1. rhombohedral SrAsH (space group R3m), +0.75% biaxial strain parallel to (0001): r²SCAN-L theoretical band gap 0.94 eV
2. tetragonal Ir3Pt4W (space group I4/mmm): PBEsol (remark: without LO-TO splitting) top optical phonon 188 cm-1
3. tetragonal Ga3Co4Cr (space group P4/mmm), at a pressure of 8 GPa: LDA volume 10.7 Å³/atom
4. Sr5PbSe6 (space group P-31m): MS2 theoretical band gap 2.57 eV